Simulation summary

According to HSE06, interstitial O near the interface of amorphous Al2O3 on amorphous InGa3Zn2O8 (2.4 Å into the amorphous Al2O3 from interface 1, bonded to 3 Al + 1 O at charge 0, bonded to 4 Al at charge -2) (remark: one site in one model) has a net spin moment (charge state 0) of 0.00 μB, a length of the O atom's shortest bond, to O (charge state 0) of 1.416 Å and an intrinsic atomic orbital (IAO) charge of the O atom (charge state 0) of -0.42 e. At the HSE06 level, C_O with added H near the a-Al2O3/a-InGaZnO4 interface (0.1 Å into the amorphous InGaZnO4 from interface 2) (remark: one site in one model; its depth differs with its charge) shows a net spin moment (charge state +2) of 1 μB and a largest Hirshfeld spin of one atom, on C (charge state +2) of 0.42 μB. According to HSE06-D3(BJ) on r2SCAN+rVV10 geometries, one H atom on free-standing monolayer h-BN with a Stone–Wales defect (the relaxed defect's two sides differ, and one is called the upper, at its deepest site) (remark: bonds of the sheet break open; new bonds form within the sheet; the atom heals the defect) has a net spin moment of 1 μB and a computed gap between the filled and empty levels at Γ (in a periodic sheet of 72 atoms) of 1.27 eV. At the HSE06 level, an As dangling bond (backed by two Ga and one In) with added OH near the interface of Al2O3 on In0.5Ga0.5As(110) (1.0 Å into the In0.5Ga0.5As from interface 2, the lower (110) face of In0.5Ga0.5As against Al2O3) (remark: one site in one model; the passivant also bonds to other atoms) shows a net spin moment (charge state -2) of 0.00 μB. At the HSE06+D3(BJ) level, an S vacancy decorated with 2 H atoms in the interfacial region of amorphous Al2O3 on monolayer MoS2 (1.5 Å into the monolayer MoS2 from interface 1) (remark: one site in one model) shows a net spin moment (charge state 0) of 2 μB and a largest Hirshfeld spin of one atom, on Mo (charge state 0) of 0.66 μB. At the HSE06 level, free-standing 2H-MoS2 monolayer with Zr at the S site (remark: such sites, shapes and spins missed their lab check) shows a net spin moment (charge +1) of 1 μB, a distance from the Zr atom to its nearest neighbour, S (charge +1) of 2.63 Å, a Bader charge of the Zr atom (charge +1) of 1.48 e, a net spin moment (charge 0) of 0.0 μB, a distance from the Zr atom to its nearest neighbour, Mo (charge 0) of 2.71 Å and a Bader charge of the Zr atom (charge 0) of 1.41 e. According to HSE06, interstitial H near the interface of SiO2 on relaxed Si0.25Ge0.75(001) (0.6 Å into the Si0.25Ge0.75 from interface 2, bonded to 2 Si at charge +1, bonded to 1 Si at charge -1) (remark: one site in one model) has a net spin moment (charge state +1) of 0.00 μB, a length of the H atom's shortest bond, to Si (charge state +1) of 1.592 Å and an intrinsic atomic orbital (IAO) charge of the H atom (charge state +1) of -0.18 e. At the HSE06 level, interstitial F near the interface of amorphous Al2O3 on amorphous InGaZn4O7 (0.1 Å into the amorphous Al2O3 from interface 1, bonded to 1 Al + 1 Zn at charge +1, bonded to 2 Al at charge -1) (remark: one site in one model; the defect moves or rebonds away from this site) shows a net spin moment (charge state +1) of 0.00 μB, a length of the F atom's shortest bond, to Al (charge state +1) of 1.892 Å and an intrinsic atomic orbital (IAO) charge of the F atom (charge state +1) of -0.62 e. At the HSE06 level, Al2O3/GaN(0001) with Ga_Al near the interface (4.8 Å into the amorphous Al2O3 from interface 1, the Ga face, (0001), of GaN against Al2O3, at a site bonded to 4 O) (remark: one site in one model) shows a net spin moment (charge state 0) of 0.00 μB, a length of the Ga atom's shortest bond, to O (charge state 0) of 1.813 Å and an intrinsic atomic orbital (IAO) charge of the Ga atom (charge state 0) of 1.20 e. According to HSE06, an O vacancy near the interface of a HfO2 and SiO2 bilayer on Si(110), HfO2 outermost (1.2 Å into the amorphous SiO2 from interface 1, the upper (110) face of Si against SiO2, at a site bonded to 2 Si) (remark: one site in one model) has a net spin moment (charge state +2) of 0.00 μB and a shortest distance across the vacancy, Si-Si (charge state +2) of 4.57 Å. According to HSE06, S on Si's site near the interface of pseudomorphic Si0.75Ge0.25 on Si(001) (2.1 Å into the Si0.75Ge0.25 from interface 1, at a site bonded to 4 Si) (remark: one site in one model) has a net spin moment (charge state +1) of 1 μB, a length of the S atom's shortest bond, to Si (charge state +1) of 2.314 Å, an intrinsic atomic orbital (IAO) charge of the S atom (charge state +1) of -0.15 e and a largest Hirshfeld spin of one atom, on Si (charge state +1) of 0.39 μB. At the HSE06 level, interstitial O near the interface of SiO2 on 4H-SiC(11-20) (7.4 Å into the 4H-SiC from interface 2, bonded to 1 C + 2 Si at charge +2, bonded to 4 Si at charge -2) (remark: one site in one model) shows a net spin moment (charge state -1) of 1 μB, a length of the O atom's shortest bond, to C (charge state -1) of 1.400 Å, an intrinsic atomic orbital (IAO) charge of the O atom (charge state -1) of -0.67 e and a largest Hirshfeld spin of one atom, on Si (charge state -1) of 0.15 μB. According to HSE06, a single oxygen vacancy with 2 extra H near the amorphous HfO2/amorphous SiO2 heterointerface (model 2) (1.0 Å into the amorphous HfO2 from interface 1) (remark: one site in one model) has a net spin moment (charge state +2) of 0.00 μB. At the HSE06+D3(BJ) level, W_Hf near the a-HfO2/monolayer WSe2 interface (2.7 Å into the amorphous HfO2 from interface 1, at a site bonded to 7 O) (remark: one site in one model) shows a net spin moment (charge state -1) of 1 μB, a length of the W atom's shortest bond, to O (charge state -1) of 1.931 Å, an intrinsic atomic orbital (IAO) charge of the W atom (charge state -1) of 1.29 e and a largest Hirshfeld spin of one atom, on W (charge state -1) of 0.75 μB. According to HSE06, Zn on Si's site near the interface of amorphous SiO2 on amorphous InGaZnO4 (0.8 Å into the amorphous SiO2 from interface 2, at a site bonded to 4 O) (remark: one site in one model) has a net spin moment (charge state -2) of 0.00 μB, a length of the Zn atom's shortest bond, to O (charge state -2) of 1.926 Å and an intrinsic atomic orbital (IAO) charge of the Zn atom (charge state -2) of 1.54 e. According to HSE06, N_i near the SiO2/Si3N4 interface (5.6 Å into the amorphous SiO2 from interface 1, bonded to 1 O + 1 Si at charge 0, bonded to 1 O + 2 Si at charge -1) (remark: one site in one model) has a net spin moment (charge state 0) of 1 μB, a length of the N atom's shortest bond, to O (charge state 0) of 1.352 Å, an intrinsic atomic orbital (IAO) charge of the N atom (charge state 0) of -0.42 e and a largest Hirshfeld spin of one atom, on N (charge state 0) of 0.64 μB. According to HSE06+D3(BJ), an O vacancy near the interface of amorphous Al2O3 on SnO(001) (3.8 Å into the amorphous Al2O3 from interface 2, at a site bonded to 3 Al) (remark: one site in one model) has a net spin moment (charge state +2) of 0.00 μB and a shortest distance across the vacancy, Al-Al (charge state +2) of 2.97 Å. At the HSE06 level, interstitial O near the interface of HfO2 on Si(001) (7.1 Å into the amorphous HfO2 from interface 2, the lower (001) face of Si against HfO2, bonded to 2 Hf + 1 O at charge 0, bonded to 3 Hf at charge -2) (remark: one site in one model; its depth differs with its charge) shows a net spin moment (charge state -2) of 0.00 μB, a length of the O atom's shortest bond, to Hf (charge state -2) of 1.934 Å and an intrinsic atomic orbital (IAO) charge of the O atom (charge state -2) of -0.72 e. At the r2SCAN level, germanium interstitial in amorphous hydrogenated silicon, 10 at.% hydrogen (charge 0, mean over cells' lowest sites) (remark: a learned potential made the glass) shows a net spin moment of 0.0 μB. According to HSE06, the N-decorated V_O near the interface between amorphous Al2O3 and the (-201) face of β-Ga2O3 (1.1 Å into the amorphous Al2O3 from interface 1) (remark: one site in one model) has a net spin moment (charge state 0) of 1 μB, a length of the N atom's shortest bond, to Al (charge state 0) of 1.874 Å, an intrinsic atomic orbital (IAO) charge of the N atom (charge state 0) of -0.73 e and a largest Hirshfeld spin of one atom, on N (charge state 0) of 0.76 μB. According to HSE06, defect complex of an oxygen vacancy and an added nitrogen atom near the a-HfO2/a-InGa3Zn2O8 heterointerface (1.0 Å into the amorphous HfO2 from interface 1) (remark: one site in one model; the defect moves or rebonds away from this site) has a net spin moment (charge state +5) of 0.00 μB, a length of the N atom's shortest bond, to O (charge state +5) of 1.201 Å and an intrinsic atomic orbital (IAO) charge of the N atom (charge state +5) of 0.37 e. At the HSE06 level, the Se_N substitutional at an N dangling-bond site with two Si and one Ga neighbour, near a Si3N4/polar-face Al0.25Ga0.75N interface (1.3 Å into the amorphous Si3N4 from interface 1, the metal face, (0001), of Al0.25Ga0.75N against Si3N4) (remark: one site in one model) shows a net spin moment (charge state +1) of 1 μB, a length of the Se atom's shortest bond, to Si (charge state +1) of 2.253 Å, an intrinsic atomic orbital (IAO) charge of the Se atom (charge state +1) of 0.01 e and a largest Hirshfeld spin of one atom, on Se (charge state +1) of 0.46 μB. At the HSE06 level, H_i near the a-ZrO2/a-Al2O3 interface (4.2 Å into the amorphous ZrO2 from interface 2, bonded to 1 O at charge +1, bonded to 2 Zr at charge -2) (remark: one site in one model; the H stays a proton, with its electrons on the stack's own atoms) shows a net spin moment (charge state 0) of 1 μB, a length of the H atom's shortest bond, to O (charge state 0) of 0.964 Å, an intrinsic atomic orbital (IAO) charge of the H atom (charge state 0) of 0.39 e and a largest Hirshfeld spin of one atom, on Zr (charge state 0) of 0.44 μB. At the HSE06 level, substitutional Ga on an Hf site near the amorphous HfO2/amorphous InGaZn4O7 interface (1.2 Å into the amorphous HfO2 from interface 2, at a site bonded to 6 O) (remark: one site in one model) shows a net spin moment (charge state +1) of 0.00 μB, a length of the Ga atom's shortest bond, to O (charge state +1) of 1.842 Å and an intrinsic atomic orbital (IAO) charge of the Ga atom (charge state +1) of 0.99 e. At the r2SCAN level, a single W impurity atom in glassy SiOₓ with x = 1.5 (charge +1, mean over cells' lowest sites) (remark: the glass is a bond-switching model) shows a net spin moment of 2 μB. According to HSE06, an O vacancy near the interface of Hf0.5Zr0.5O2/SiO2 on Si(001) (2.6 Å into the amorphous SiO2 from interface 4, the lower (001) face of Si against SiO2, at a site bonded to 2 Si) (remark: one site in one model) has a net spin moment (charge state +2) of 0.00 μB and a shortest distance across the vacancy, Si-Si (charge state +2) of 4.71 Å. According to HSE06, O_i near the a-HfO2/a-Al2O3 interface (0.3 Å into the amorphous Al2O3 from interface 2, bonded to 2 Al + 1 Hf at charge 0, bonded to 2 Al + 1 Hf at charge -2) (remark: one site in one model) has a net spin moment (charge state -1) of 1 μB, a length of the O atom's shortest bond, to Al (charge state -1) of 1.841 Å, an intrinsic atomic orbital (IAO) charge of the O atom (charge state -1) of -0.82 e and a largest Hirshfeld spin of one atom, on O (charge state -1) of 0.46 μB. According to HSE06+D3(BJ), an O vacancy with added NH near the interface of amorphous HfO2 on monolayer WS2 (1.1 Å into the amorphous HfO2 from interface 1) (remark: one site in one model; the passivant doesn't stay bonded at the defect) has a net spin moment (charge state +2) of 0.00 μB. At the HSE06 level, a vacant Si site near the interface between a SiO2 overlayer and Si0.75Ge0.25(001) constrained to the in-plane lattice of Si (7.8 Å into the Si0.75Ge0.25 from interface 1, at a site bonded to 1 Ge + 3 Si) (remark: one site in one model) shows a net spin moment (charge state -1) of 1 μB, a shortest distance across the vacancy, Si-Si (charge state -1) of 2.71 Å and a largest Hirshfeld spin of one atom, on Si (charge state -1) of 0.42 μB. According to HSE06, an H interstitial near where Al2O3 meets the (0001) face of Al0.25Ga0.75N (5.1 Å into the amorphous Al2O3 from interface 1, the Ga face, (0001), of Al0.25Ga0.75N against Al2O3, bonded to 1 O at charge +1, bonded to 2 Al at charge -1) (remark: one site in one model; its depth differs with its charge) has a net spin moment (charge state -1) of 0.00 μB, a length of the H atom's shortest bond, to Al (charge state -1) of 1.710 Å and an intrinsic atomic orbital (IAO) charge of the H atom (charge state -1) of -0.29 e. At the HSE06 level, O vacancy in the vicinity of the a-SiO2/a-Y2O3 interface (1.3 Å into the amorphous SiO2 from interface 1, at a site bonded to 2 Si + 1 Y) (remark: one site in one model) shows a net spin moment (charge state 0) of 0.00 μB and a shortest distance across the vacancy, Si-Si (charge state 0) of 2.52 Å. At the HSE06 level, an N vacancy near the heterointerface of Al0.5Ga0.5N grown pseudomorphically on GaN(0001) (6.1 Å into the Al0.5Ga0.5N from interface 1, the Ga face, (0001), of GaN against Al0.5Ga0.5N, at a site bonded to 2 Al + 2 Ga) (remark: one site in one model) shows a net spin moment (charge state +1) of 0.00 μB and a shortest distance across the vacancy, Ga-Ga (charge state +1) of 3.08 Å.